Relaxed structures from a DFT study of Mg on In's site at the In core of the 90° Shockley partial in InP (F-43m)

They can include metastable forms and reference structures, such as a clean host or a free molecule. Learned potentials proposed many of the starting structures, and made any amorphous part.

The defect in the dipole's cell (In287MgP288, net moment 1 μB), relaxed in r2SCAN:
576
Lattice="20.4103 -20.5032 0.021 22.9027 20.5032 -0.0398 0 0 16.707" pbc="T T T"
P 11.42 -10.666 0.023
P 21.138 -7.262 0.003
P 28.304 -7.261 0.001
In 23.545 -6.398 0
In 30.703 -6.429 0.023
In 8.948 -6.331 0.023
P 30.783 -3.863 0.009
P 37.695 -3.93 -0.001
P 8.896 -3.794 0.03
P 23.696 -3.837 -0.004
In 3.973 -2.987 0.006
In 18.918 -2.99 -0.004
P 3.571 -0.439 0.035
P 36.88 2.936 -0.008
P 22.066 2.986 -0.012
P 15 3.089 -0.012
In 17.374 3.895 -0.002
In 24.483 3.863 -0.014
P 17.44 6.44 0.006
P 24.597 6.418 -0.007
P 31.885 6.361 0.039
In 19.831 7.28 -0.004
In 27.018 7.265 -0.001
In 34.308 7.257 -0.007
P 12.65 9.798 -0.012
P 19.843 9.831 0.004
P 27.054 9.824 -0.006
In 15.045 10.629 0.033
In 22.239 10.693 -0.009
In 29.474 10.685 0.008
P 29.445 13.243 -0.013
P 22.186 13.251 -0.015
In 17.394 14.026 -0.004
In 24.592 14.104 -0.021
In 19.642 17.492 -0.033
In 8.187 0.464 0.068
In 31.866 3.783 0.113
P 15.008 13.177 0.088
In 14.525 0.57 0.194
In 33.186 -3.086 0.288
P 33.934 -0.615 0.902
In 12.015 0.573 1.441
P 36.008 -0.628 1.741
P 12.774 -3.728 1.917
In 12.692 -6.279 2.043
P 30.049 -0.496 2.006
In 25.378 0.446 1.99
In 40.859 0.447 2.031
P 11.427 3.03 2.018
In 6.739 3.915 2.047
In 13.787 3.935 2.049
In 9.061 7.294 2.037
In 23.229 17.509 2.047
P 22.857 20.058 2.029
P 17.628 -17.509 2.086
In 20.039 -16.649 2.089
P 19.915 -14.096 2.09
P 27.078 -14.045 2.07
In 15.032 -13.264 2.097
In 22.32 -13.24 2.088
P 15.037 -10.687 2.092
P 22.286 -10.684 2.087
P 29.448 -10.67 2.079
In 31.86 -9.895 2.09
In 10.22 -9.751 2.115
In 17.463 -9.822 2.095
In 24.684 -9.819 2.087
P 31.846 -7.357 2.093
P 17.517 -7.256 2.099
P 24.721 -7.264 2.086
P 10.244 -7.172 2.098
In 19.941 -6.403 2.093
In 27.119 -6.419 2.085
P 27.228 -3.861 2.076
P 5.218 -3.818 2.111
P 20.099 -3.843 2.095
In 36.517 -3.141 2.102
In 15.259 -2.963 2.074
In 22.52 -2.969 2.079
In 29.623 -3.037 2.093
In 7.654 -2.938 2.108
P 15.892 -0.464 2.112
P 22.937 -0.427 2.055
In 4.783 0.428 2.128
In 18.258 0.416 2.104
P 4.386 2.975 2.07
P 18.503 2.975 2.083
P 25.705 2.992 2.061
In 35.546 3.723 2.079
In 20.895 3.85 2.083
In 28.16 3.826 2.072
P 35.509 6.318 2.068
P 21.004 6.408 2.086
P 28.243 6.392 2.081
P 13.842 6.471 2.083
In 30.678 7.243 2.131
In 16.246 7.261 2.094
In 23.404 7.278 2.084
P 16.246 9.807 2.116
P 23.437 9.837 2.082
P 30.711 9.822 2.095
In 18.637 10.661 2.094
In 25.848 10.697 2.081
P 18.587 13.214 2.094
P 25.813 13.257 2.072
In 20.974 14.085 2.076
In 28.231 14.126 2.074
P 20.84 16.642 2.057
In 34.227 -6.538 2.223
P 7.223 -0.39 2.247
P 33.034 2.885 2.25
P 34.168 -4 2.41
In 32.352 0.418 2.65
P 12.315 -0.429 3.837
P 39.572 -0.438 4.05
In 28.825 0.429 4.039
In 37.091 0.427 3.99
In 11.676 -2.915 4.063
P 26.438 -0.437 4.131
In 1.132 0.431 4.146
P 14.924 2.968 4.12
P 36.853 2.97 4.148
P 7.874 3.105 4.139
In 39.293 3.839 4.128
In 10.264 3.941 4.108
P 10.256 6.483 4.119
P 24.434 16.645 4.143
In 19.641 17.525 4.133
P 21.225 -17.521 4.179
In 23.623 -16.66 4.182
P 16.278 -14.106 4.179
P 23.505 -14.106 4.178
In 18.699 -13.247 4.177
In 25.896 -13.242 4.176
P 11.423 -10.681 4.193
P 18.678 -10.688 4.177
P 25.852 -10.692 4.176
In 28.248 -9.865 4.171
In 13.838 -9.773 4.176
In 21.091 -9.83 4.176
P 21.141 -7.272 4.175
P 28.249 -7.324 4.175
P 13.869 -7.196 4.159
In 30.661 -6.59 4.187
In 16.314 -6.368 4.188
In 23.544 -6.402 4.173
In 9.04 -6.234 4.184
P 30.643 -4.067 4.166
P 37.705 -3.904 4.204
P 16.447 -3.807 4.198
P 23.686 -3.845 4.167
P 9.072 -3.63 4.187
In 3.936 -2.997 4.183
In 18.903 -2.97 4.182
In 26.09 -2.984 4.162
P 3.531 -0.453 4.165
P 19.351 -0.435 4.234
In 14.705 0.393 4.183
In 21.781 0.435 4.176
P 29.355 2.948 4.183
P 22.084 2.986 4.165
In 17.311 3.828 4.162
In 24.501 3.856 4.154
P 17.408 6.388 4.181
P 24.616 6.419 4.164
P 31.88 6.351 4.243
In 19.803 7.247 4.173
In 34.311 7.238 4.163
In 12.654 7.288 4.168
In 27.035 7.281 4.165
P 12.642 9.828 4.174
P 19.828 9.804 4.177
P 27.082 9.849 4.164
In 15.051 10.614 4.211
In 22.224 10.675 4.171
In 29.505 10.734 4.173
P 22.175 13.232 4.164
P 29.514 13.314 4.156
In 17.396 14.043 4.188
In 24.578 14.09 4.157
In 31.849 3.774 4.332
P 15.028 13.154 4.265
In 8.349 0.581 4.366
In 32.928 -3.122 4.489
P 32.252 -0.634 5.127
In 10.84 0.581 5.625
P 30.173 -0.63 5.949
P 36.126 -0.502 6.135
In 40.819 0.431 6.145
In 29.584 -3.124 6.239
In 7.621 -2.935 6.246
In 25.348 0.461 6.248
P 11.43 3.031 6.167
In 20.887 3.837 6.249
In 6.751 3.889 6.25
In 13.819 3.854 6.217
In 28.126 3.856 6.245
P 13.835 6.412 6.238
In 9.063 7.283 6.216
P 25.805 13.24 6.243
In 20.973 14.091 6.248
In 28.222 14.1 6.237
P 20.833 16.65 6.226
In 23.221 17.518 6.227
P 22.849 20.069 6.19
P 17.602 -17.52 6.261
In 20.019 -16.662 6.266
P 19.903 -14.106 6.269
P 27.081 -14.065 6.273
In 22.311 -13.251 6.268
In 15.074 -13.224 6.27
P 15.056 -10.66 6.261
P 22.278 -10.693 6.268
P 29.449 -10.675 6.259
In 31.854 -9.875 6.287
In 10.221 -9.766 6.279
In 17.481 -9.816 6.266
In 24.675 -9.829 6.263
P 17.534 -7.258 6.261
P 24.708 -7.275 6.264
P 31.846 -7.335 6.299
P 10.235 -7.181 6.275
In 19.955 -6.404 6.264
In 27.108 -6.447 6.266
In 12.677 -6.303 6.263
P 27.192 -3.894 6.261
P 5.204 -3.85 6.259
P 20.111 -3.848 6.261
P 12.743 -3.718 6.273
In 22.53 -2.976 6.26
In 36.508 -3.049 6.276
In 15.248 -2.923 6.3
P 6.984 -0.445 6.297
P 22.94 -0.436 6.267
In 4.621 0.421 6.283
In 18.107 0.427 6.308
P 4.38 2.98 6.253
P 18.482 2.973 6.255
P 25.686 3.004 6.255
In 35.639 3.845 6.278
P 20.999 6.398 6.258
P 28.232 6.415 6.263
P 35.558 6.403 6.254
In 16.23 7.243 6.27
In 23.402 7.265 6.251
In 30.664 7.268 6.307
P 16.241 9.793 6.297
P 23.434 9.825 6.256
P 30.703 9.84 6.269
In 18.635 10.646 6.266
In 25.847 10.68 6.252
P 18.593 13.198 6.266
In 34.238 -6.529 6.367
P 15.646 -0.381 6.413
P 33.219 2.94 6.431
P 34.192 -3.985 6.485
In 33.845 0.465 6.821
P 10.568 -0.442 8.004
In 29.124 0.438 8.192
In 37.362 0.403 8.17
In 25.896 -13.206 8.349
In 28.276 -9.818 8.346
P 13.894 -7.226 8.335
P 23.7 -3.837 8.35
In 26.103 -2.958 8.343
In 11.274 -2.91 8.259
P 39.748 -0.455 8.28
P 26.638 -0.43 8.261
In 21.745 0.438 8.336
P 36.878 2.935 8.346
P 7.936 2.977 8.31
P 22.064 2.986 8.345
P 29.39 2.978 8.311
P 14.999 3.101 8.332
In 10.289 3.906 8.253
In 17.375 3.897 8.347
In 24.482 3.864 8.342
In 39.293 3.851 8.324
P 10.253 6.449 8.296
P 24.597 6.419 8.348
In 12.657 7.252 8.321
In 19.832 7.279 8.349
In 34.309 7.253 8.346
P 12.648 9.794 8.338
P 27.055 9.826 8.347
In 22.238 10.691 8.344
P 22.184 13.249 8.338
P 29.444 13.245 8.337
In 17.393 14.024 8.35
In 24.59 14.101 8.331
P 24.457 16.658 8.313
In 19.639 17.492 8.322
P 21.222 -17.524 8.356
In 23.618 -16.659 8.358
P 16.282 -14.096 8.362
P 23.512 -14.1 8.357
In 18.701 -13.24 8.36
P 11.419 -10.668 8.376
P 18.677 -10.68 8.358
P 25.874 -10.656 8.352
In 13.845 -9.796 8.355
In 21.09 -9.824 8.356
P 21.141 -7.264 8.357
P 28.304 -7.264 8.355
In 8.959 -6.372 8.367
In 16.336 -6.397 8.353
In 23.548 -6.398 8.354
In 30.703 -6.431 8.376
P 30.783 -3.864 8.362
P 37.693 -3.931 8.353
P 8.854 -3.816 8.361
P 16.484 -3.842 8.35
In 3.969 -2.989 8.354
In 18.928 -2.989 8.354
P 3.531 -0.448 8.406
P 19.335 -0.45 8.359
In 1.107 0.425 8.351
In 8.186 0.403 8.353
P 17.44 6.441 8.357
P 31.884 6.361 8.392
In 27.019 7.265 8.353
P 19.842 9.831 8.357
In 15.043 10.627 8.385
In 29.476 10.683 8.361
P 15.007 13.175 8.441
In 14.541 0.588 8.547
In 31.866 3.783 8.466
In 33.186 -3.087 8.641
P 33.934 -0.616 9.255
In 12.033 0.617 9.781
P 36.006 -0.629 10.096
P 12.744 -3.704 10.293
In 25.38 0.447 10.345
P 11.43 3.059 10.344
P 17.627 -17.509 10.442
In 20.037 -16.649 10.446
P 19.914 -14.097 10.446
P 27.088 -14.071 10.423
In 22.318 -13.24 10.442
P 15.038 -10.69 10.447
P 22.287 -10.684 10.441
P 29.449 -10.678 10.43
In 31.859 -9.898 10.44
In 17.465 -9.826 10.448
In 24.684 -9.82 10.441
P 31.845 -7.36 10.446
P 24.723 -7.265 10.44
In 19.946 -6.407 10.446
In 27.121 -6.42 10.438
In 12.677 -6.29 10.394
P 27.229 -3.862 10.43
P 20.106 -3.847 10.448
In 22.526 -2.969 10.433
In 29.624 -3.038 10.447
In 15.276 -2.944 10.42
P 30.05 -0.497 10.359
P 22.939 -0.427 10.412
In 40.852 0.446 10.393
P 4.4 2.974 10.422
P 18.494 2.977 10.439
P 25.705 2.993 10.416
In 35.545 3.722 10.433
In 20.89 3.849 10.439
In 28.161 3.826 10.426
In 6.765 3.885 10.371
In 13.794 3.953 10.392
P 35.508 6.318 10.423
P 21.001 6.407 10.44
P 28.243 6.392 10.435
P 13.841 6.484 10.432
In 9.066 7.285 10.378
In 16.249 7.265 10.446
In 23.402 7.277 10.438
P 23.436 9.837 10.436
In 18.638 10.662 10.447
In 25.848 10.695 10.435
P 18.587 13.214 10.448
P 25.813 13.257 10.424
In 20.974 14.084 10.429
In 28.233 14.119 10.43
P 20.84 16.641 10.411
In 23.228 17.508 10.401
P 22.847 20.055 10.399
In 15.031 -13.267 10.451
In 10.22 -9.762 10.47
P 17.522 -7.262 10.452
P 10.236 -7.177 10.457
P 5.224 -3.823 10.456
In 36.515 -3.142 10.456
In 7.656 -2.951 10.498
P 15.85 -0.443 10.499
In 4.77 0.427 10.467
In 18.237 0.421 10.478
In 30.677 7.242 10.485
P 16.247 9.81 10.469
P 30.708 9.822 10.45
In 34.226 -6.54 10.576
P 7.234 -0.401 10.566
P 33.034 2.884 10.604
P 34.166 -4.001 10.763
In 32.352 0.417 11.003
P 12.163 -0.388 12.221
In 37.087 0.428 12.345
P 39.567 -0.439 12.409
In 28.828 0.429 12.391
In 10.304 3.958 12.442
P 21.234 -17.521 12.531
In 23.631 -16.656 12.53
P 16.277 -14.106 12.533
P 23.507 -14.104 12.53
In 18.697 -13.247 12.532
In 25.899 -13.246 12.521
P 18.678 -10.689 12.531
P 25.855 -10.696 12.526
In 28.251 -9.868 12.522
In 13.836 -9.766 12.525
In 21.09 -9.831 12.529
P 21.142 -7.273 12.529
P 28.25 -7.328 12.528
P 13.865 -7.188 12.507
In 30.662 -6.592 12.541
In 16.313 -6.37 12.535
In 23.545 -6.402 12.525
P 30.643 -4.068 12.519
P 16.448 -3.809 12.539
P 23.689 -3.846 12.521
In 3.946 -3.001 12.538
In 18.905 -2.973 12.53
In 26.092 -2.985 12.515
In 11.649 -2.914 12.479
P 3.552 -0.453 12.522
P 26.442 -0.438 12.483
In 1.144 0.432 12.503
In 21.778 0.434 12.53
P 29.356 2.948 12.537
P 14.903 2.978 12.475
P 22.081 2.985 12.52
P 36.851 2.97 12.502
P 7.913 3.12 12.5
In 17.303 3.826 12.52
In 39.291 3.839 12.483
In 24.499 3.856 12.509
P 17.403 6.387 12.535
P 24.614 6.418 12.518
P 10.259 6.492 12.472
In 19.8 7.246 12.527
In 34.31 7.241 12.518
In 12.66 7.295 12.522
In 27.034 7.28 12.52
P 12.642 9.833 12.528
P 19.828 9.803 12.531
P 27.08 9.848 12.519
In 22.224 10.675 12.524
In 29.504 10.731 12.531
P 22.177 13.233 12.517
P 29.51 13.311 12.515
In 17.396 14.043 12.542
In 24.58 14.091 12.511
P 24.442 16.647 12.493
In 19.641 17.525 12.487
P 11.422 -10.678 12.551
In 9.038 -6.253 12.558
P 37.705 -3.904 12.558
P 9.063 -3.648 12.558
P 19.348 -0.438 12.59
In 14.624 0.413 12.558
P 31.88 6.352 12.597
In 15.053 10.616 12.565
P 15.028 13.155 12.618
In 8.262 0.607 12.686
In 31.85 3.775 12.686
In 32.928 -3.123 12.843
P 32.253 -0.634 13.481
In 10.967 0.619 14.214
P 30.174 -0.63 14.302
P 36.123 -0.502 14.49
In 40.825 0.433 14.498
P 11.423 3.095 14.544
P 22.856 20.07 14.542
P 17.605 -17.519 14.613
In 20.023 -16.661 14.618
P 19.904 -14.105 14.622
P 27.086 -14.056 14.621
In 15.073 -13.22 14.622
In 22.31 -13.249 14.62
P 15.054 -10.657 14.61
P 22.278 -10.692 14.621
P 29.451 -10.673 14.614
In 31.856 -9.873 14.643
In 10.222 -9.753 14.639
In 17.479 -9.813 14.618
In 24.675 -9.828 14.612
P 17.531 -7.256 14.612
P 24.708 -7.274 14.617
P 10.241 -7.172 14.645
In 19.952 -6.405 14.615
In 27.109 -6.448 14.618
In 12.684 -6.265 14.613
P 27.192 -3.894 14.615
P 5.211 -3.839 14.615
P 20.108 -3.85 14.611
P 12.748 -3.702 14.642
In 29.584 -3.124 14.592
In 22.528 -2.978 14.612
In 36.508 -3.049 14.629
In 15.226 -2.943 14.638
P 22.946 -0.438 14.615
In 4.669 0.434 14.62
In 25.352 0.46 14.599
P 4.394 2.987 14.601
P 18.474 2.969 14.609
P 25.687 3.004 14.607
In 20.881 3.836 14.603
In 35.639 3.846 14.632
In 6.76 3.903 14.62
In 13.841 3.872 14.591
In 28.127 3.856 14.598
P 13.834 6.425 14.597
P 20.997 6.398 14.612
P 28.233 6.415 14.616
P 35.558 6.405 14.608
In 16.233 7.248 14.626
In 9.069 7.285 14.577
In 23.401 7.266 14.605
P 23.435 9.826 14.609
P 30.706 9.841 14.625
In 18.637 10.648 14.619
In 25.847 10.683 14.607
P 18.595 13.199 14.62
P 25.808 13.244 14.597
In 20.975 14.093 14.602
In 28.226 14.106 14.6
P 20.837 16.652 14.578
In 23.227 17.519 14.579
P 31.846 -7.334 14.653
In 34.238 -6.528 14.722
In 7.649 -2.973 14.659
P 7.062 -0.447 14.673
In 18.085 0.423 14.655
In 30.665 7.27 14.661
P 16.243 9.797 14.651
P 34.192 -3.985 14.839
P 15.62 -0.39 14.753
P 33.219 2.941 14.785
In 33.844 0.466 15.175
P 10.49 -0.504 16.433
In 29.125 0.437 16.545
In 37.363 0.405 16.522
Mg 11.304 -2.933 16.628
P 39.749 -0.455 16.63
P 26.638 -0.43 16.614
P 21.225 -17.524 16.705
In 23.62 -16.658 16.711
P 16.281 -14.093 16.714
P 23.513 -14.099 16.707
In 18.701 -13.237 16.713
In 25.893 -13.198 16.699
P 18.675 -10.677 16.711
P 25.874 -10.65 16.701
In 13.844 -9.79 16.705
In 21.089 -9.822 16.709
In 28.277 -9.815 16.7
P 13.893 -7.227 16.681
In 16.33 -6.391 16.703
P 16.48 -3.838 16.697
In 26.101 -2.959 16.697
P 19.344 -0.453 16.691
In 1.135 0.425 16.692
In 21.749 0.438 16.68
P 7.924 3.02 16.69
P 29.39 2.978 16.664
In 10.286 3.922 16.663
In 39.295 3.853 16.676
P 10.254 6.463 16.662
In 12.66 7.258 16.688
P 24.46 16.663 16.667
